First-principles data

Ta₃As₅ (space group Pmmm), pressure: 4 GPa / DFT-LDA / average DOS within approximately ±0.2 eV of the Fermi level: 0.531 states/eV per atom
Ge₂Ga₂Te₅ (space group P3̄m1) / WC / average DOS within approximately ±0.2 eV of the Fermi level: 0.373 states/eV per atom
Y2In (space group P63/mmc) / PBE+rVV10L / average DOS within approximately ±0.2 eV of the Fermi level: 1.308 states/eV per atom
ordered Zr₁.₅Ti₁.₅InC (space group P4̄m2), (001) plane strained biaxially by +2.25% / r2SCAN meta-GGA / average DOS within approximately ±0.2 eV of the Fermi level: 0.682 states/eV per atom
magnesium aluminium oxide (space group I4/mmm) / DFT (PBEsol) (remark: doubtful) / average DOS within approximately ±0.2 eV of the Fermi level: 0.036 states/eV per atom
ordered PdGe₀.₅Si₀.₅ (space group Pmc2₁), (001) plane strained biaxially by +3% / DFT (PBEsol) / average DOS within approximately ±0.2 eV of the Fermi level: 0.286 states/eV per atom / E_strain: 19.38 meV atom⁻¹ / avg. in-plane stress (+ = tension): 6.511 GPa
WMo₂ (space group C2/m) / optB88-vdW / average DOS within approximately ±0.2 eV of the Fermi level: 0.565 states/eV per atom
B2 ScRu (space group Pm-3m) / DFT-LDA / average DOS within approximately ±0.2 eV of the Fermi level: 0.896 states/eV per atom / avg. Fermi velocity vF: 5.329 10⁵ m/s / direction-averaged Drude plasma frequency: 7.550 eV / orientation-averaged ρλ product: 6.261 10⁻¹⁶ Ω m²
PtNiSi₂ (space group P4mm) / r2SCAN meta-GGA / average DOS within approximately ±0.2 eV of the Fermi level: 0.235 states/eV per atom / avg. Fermi velocity vF: 5.787 10⁵ m/s
TaNBr, two-dimensional structure / DFT (PBE) / average DOS within approximately ±0.2 eV of the Fermi level: 1.054 states/eV per atom
Ge₂ScGaTe₅ (space group P3m1) / DFT-LDA / average DOS within approximately ±0.2 eV of the Fermi level: 0.403 states/eV per atom
TaW₄Mo₃ (space group Cmmm) / DFT-LDA / average DOS within approximately ±0.2 eV of the Fermi level: 0.474 states/eV per atom
AuBiSe2 (space group P3m1) / r2SCAN meta-GGA / average DOS within approximately ±0.2 eV of the Fermi level: 0.238 states/eV per atom / avg. Fermi velocity vF: 4.341 10⁵ m/s
Ag3Cd (space group P63/mmc) / revPBE+D3(BJ) (remark: doubtful) / average DOS within approximately ±0.2 eV of the Fermi level: 0.204 states/eV per atom
δ-Al₃Pd₂ / DFT (PBEsol) / average DOS within approximately ±0.2 eV of the Fermi level: 0.239 states/eV per atom
Ru2Cl3Br3 (space group Amm2) / r²SCAN+rVV10 / average DOS within approximately ±0.2 eV of the Fermi level: 0.714 states/eV per atom
Nb₄CN₂ (space group I4/mmm), (001) plane strained biaxially by -0.75% / DFT (PBE) / average DOS within approximately ±0.2 eV of the Fermi level: 0.474 states/eV per atom / E_strain: 2.873 meV atom⁻¹ / avg. in-plane stress (+ = tension): -4.809 GPa
CoNi₄Cu₅ (space group P6̄m2) / DFT (PBE) (remark: doubtful) / average DOS within approximately ±0.2 eV of the Fermi level: 1.143 states/eV per atom
beta-brass (CuZn) (space group Pm-3m) / DFT (PBE) / average DOS within approximately ±0.2 eV of the Fermi level: 0.252 states/eV per atom / avg. Fermi velocity vF: 12.85 10⁵ m/s / Voigt–Reuss–Hill shear modulus: 33.31 GPa / isotropic Young's modulus in the Voigt–Reuss–Hill (VRH) scheme: 91.07 GPa / elastic modulus C11: 122.7 GPa / elastic modulus C12: 110.1 GPa [observed: shear modulus = 36.9 GPa (298 K, Hill average of single-crystal elastic constants, ultrasonic), C11 = 129 GPa, C12 = 109.1 GPa (beta-brass, single crystal, 298 K, ultrasonic pulsing); CuZn (bcc): Young's modulus = 98.067 GPa (polycrystal)]
Hf2Si2PI (space group P4mm) / r2SCAN meta-GGA (remark: doubtful) / average DOS within approximately ±0.2 eV of the Fermi level: 0.162 states/eV per atom
InLiO (space group P4/mmm) / DFT (PBEsol) / average DOS within approximately ±0.2 eV of the Fermi level: 0.141 states/eV per atom
ordered Sn₀.₅Ge₀.₅ (space group I4̄m2), +3.6% axial strain along [110] at fixed cross-section / revPBE / average DOS within approximately ±0.2 eV of the Fermi level: 0.486 states/eV per atom / avg. Fermi velocity vF: 11.84 10⁵ m/s
InBSb₂ (space group P4̄m2) / revPBE (remark: doubtful) / average DOS within approximately ±0.2 eV of the Fermi level: 0.129 states/eV per atom
gamma-titanium monoaluminide / DFT (PBE) / average DOS within approximately ±0.2 eV of the Fermi level: 0.908 states/eV per atom / avg. Fermi velocity vF: 3.658 10⁵ m/s